Computed values

Task: estimate the ωB97M-V/SMD//B3LYP-D4 result for Hf–O bond cleavage of the Hf(OH)₃–OAl(OH)₂(H₂O) cluster (a doped/mixed HfO₂ model) by OH⁻ in water (hydrolysis reaction, 3 additional explicit waters, etchant concentration 1 mol/L) (remark: this method missed its lab check; the change with temperature is unreliable; the metal has fewer neighbors than in many solids, so may react far more easily than its film; the metal may hold too few waters; ωB97M-V's barriers on metals are below measured ones; forms with a further bridge, which can be much lower, were left out).
Answer: log10 of the pseudo-first-order Eyring rate constant per bond in s⁻¹ at 80 °C and 1 mol/L etchant 6.3

Q: What does RPBE at r2SCAN's lattice give for the Si_As–Va_As pair in GaAs (charge 0, C1 symmetry, local vibrational mode: the 3rd highest of 3, mainly a stretch of Ga-Si)?
A: The harmonic frequency calculated in the 64-atom host supercell with one k-point is 349 cm⁻¹.

Task: estimate the HISS result for an S vacancy with added F near the interface of amorphous Al2O3 on monolayer MoS2 (1.5 Å into the monolayer MoS2 from interface 1) (remark: one site in one model; not checked against measurements).
Answer: energy required to remove the F atom to a free neutral atom at fixed defect charge +1 5.47 eV, energy required to remove the F atom to a free neutral atom at fixed defect charge 0 4.45 eV, passivation energy relative to a free F atom (positive for binding), E_F at the valence-band edge of monolayer MoS₂ 5.47 eV, F binding energy vs. the free atom, positive when bound, E_F at the 1L-MoS₂ mid-gap 4.47 eV and binding energy (positive if bound) relative to a free F atom, Fermi level at the CBM of monolayer MoS₂ 3.34 eV

Task: estimate the r2SCAN+rVV10 result for a V_S–2H complex near the a-HfO₂/monolayer MoS₂ interface (located in the single layer of MoS₂, 1.5 Å off interface #1) (remark: one site in one model; a nearby site is lower; a lower state of another sort isn't counted; a broken-symmetry spin state; its depth differs with its charge; not checked against measurements).
Answer: binding energy (positive if bound) relative to 2 separate atoms of interstitial H 0.2 Å into the amorphous HfO2 (Fermi level at the CBM of monolayer MoS2) 0.07 eV

Task: estimate the TASK result for H interstitial in the interfacial region of amorphous SiO₂ on the (2̄01) surface of β-Ga₂O₃ (0.1 Å into the β-Ga2O3 from interface 2, bonded to 1 O at charge +1, bonded to 1 Ga at charge -1) (remark: one site in one model; shallow levels aren't counted; its depth differs with its charge).
Answer: stable charge with the Fermi level at the VBM of β-Ga₂O₃ 1 e and stable charge state q for E_F at conduction-band minimum of β-Ga₂O₃ -1 e

Task: estimate the optB88-vdW//rev-vdW-DF2 result for the reaction Al(CH3)2Cl* → Al(CH3)2* + Cl* on Al/Ni-terminated NiAl(110) precovered with 7.5 CH3 per nm² (0.94 nm² cell) (remark: the same calculation in rev-vdW-DF2 missed its lab check on clean surfaces' barriers; the layer rearranges into a higher form than its reference, and a lower one may exist; an adsorbed state may be short-lived; the layer has a lower arrangement that the search missed; the barrier may be far too high, as the path may not begin at the reactant's lowest pose).
Answer: reverse reaction barrier with respect to separately adsorbed products 0.85 eV

Q: What does r2SCAN+rVV10 give for a B1-MgO/B1-ZnO (110) superlattice (2 and 2 cation planes in turn, stress-free, space group Pmmn) (remark: not checked against measurements)?
A: The computed band-gap energy is 3.20 eV.

Task: estimate the RPBE//r2SCAN+rVV10 result for a neutral Cd atom on Ga's site in clean GaAs(001)-β2(2×4) (2.55 nm² supercell) (remark: r2SCAN+rVV10 missed its lab check; a carrier lies partly on the slab's underside; may include the trapping of the dopant's carrier).
Answer: ΔE_seg from atomic layer 6 to a fourfold site of atomic layer 2 (top layer = 1), negative if favourable -0.13 eV, E_seg, 6th → 2nd atomic layer (3-fold site), negative if favorable -0.35 eV and fourth-layer segregation energy, referenced to the sixth layer, negative if favourable -0.19 eV

Task: estimate the HSE result for the C_O–Ga_Al pair in sapphire (Al₂O₃) (charge 0, spin 1, about C1 symmetry, nucleus: O with 4 Al at 1.85 to 2.05 Å, 2.59 Å from the atom with the most spin).
Answer: isotropic part of the ¹⁷O hyperfine tensor -12.9 MHz, electron–nuclear dipolar coupling constant T for ¹⁷O (A∥ = A_iso + 2T) -4.50 MHz, ¹⁷O C_Q 2.31 MHz, η 0.42, Voronoi spin population of the atom 0.052 electrons and s contribution to the site's PAW-sphere spin magnetisation 0.003 electrons

Q: What does r2SCAN+rVV10 give for the In monomer at an A step (square microfacet) on Ir(111) (remark: this method missed its lab check on barriers)?
A: The terrace migration energy for hopping, upper terrace is 0.071 eV, the barrier to adatom hopping along the ascending step edge, on the lower terrace side is 0.524 eV, the step-down diffusion barrier via the hopping mechanism, relative to the upper-edge site is 0.024 eV and the excess energy of the hop-down transition state over the terrace-hop transition state is 0.009 eV.

Q: What does LAK on r2SCAN geometries give for an O atom (bonded to 2 In and 1 Ga; 3.46 Å from the defect) at an O vacancy with one H 3.5 Å away (charge -1; as H on metal; the missing O was bonded to 1 In and 3 Zn; the metals nearest to the vacant site are In at 1.6 Å, In at 1.8 Å, Zn at 2.0 Å, Zn at 3.6 Å and In at 3.9 Å) in a-InGaZnO₄ cooled at a rate of 270 × 10¹² K/s (remark: such values missed their lab check; a learned potential made the glass; metals trap two of the electrons, and in HSE06 such forms are almost never as stable as charge +1; includes a lasting rearrangement of the glass)?
A: The ¹⁷O C_Q is 4.27 MHz.

Q: What does rev-vdW-DF2 give for Al(C₂H₅)₃ adsorbed on Al-terminated Al₃Ta(110) precovered with 5.7 Br per nm² (supercell area of 1.4 nm²) (remark: this method missed its lab check on clean surfaces; an adsorbed state may be short-lived; it may split as it lands; it binds differently on the clean surface)?
A: The adsorption energy difference from the bare surface (positive if weaker) is 0.19 eV.

Task: estimate the PBEsol on HSE06 geometries result for La on Hf's site next to Sn on Hf's site in monoclinic HfO2 (P21/c) (charge 0, spin 1/2, about C1 symmetry, nucleus: Hf with 7 O at 2.00 to 2.34 Å, 2.17 Å from the atom with the most spin).
Answer: Voronoi spin population of the atom -0.010 electrons

Q: What does r²SCAN give for Na substituting for Ti in amorphous Ti₄₇N₃₃O₂₀ (arithmetic mean over sites) (remark: not checked against measurements; a learned potential made the glass)?
A: The substitution energy relative to bulk Na and bulk Ti is 2.43 eV.

Task: estimate the r2SCAN with a full core hole result for an O atom (neighbours Zn at 2.06 Å (which has 4 O), In at 2.17 Å (5 O), In at 2.22 Å (6 O), In at 2.33 Å (5 O); 2.49 Å from the defect) at an O vacancy (charge 0; the missing O was bonded to 3 In and 1 Zn; nearest metals In at 2.1 Å, Zn at 2.1 Å, In at 2.1 Å, In at 2.4 Å and In at 3.8 Å) in a-InZnO (In:Zn = 5:1) (broadening width 1 eV, energies corrected to reproduce the experimental peak in ZnO) (remark: not checked against measurements; a learned potential made the glass; it may ionize in a larger cell).
Answer: O K-edge XANES peak height (absolute cross section, peak 1 of 2) 1.21 Mb and cross section at the 2nd of 2 maxima in the O K-edge NEXAFS 0.70 Mb

Task: estimate the r²SCAN result for an O atom (bonded to 1 In and 2 Ga; 3.57 Å from the defect) at an O vacancy holding two H (charge 0; as two H on metals; the missing O was bonded to 2 In and 1 Ga; nearest metals Ga at 1.7 Å, In at 2.2 Å, In at 2.2 Å, In at 3.6 Å and Ga at 3.7 Å) in a-InGaO (In:Ga = 1:1) (remark: such values missed their lab check; a learned potential made the glass).
Answer: ¹⁷O C_Q 5.08 MHz and quadrupole asymmetry parameter η 0.32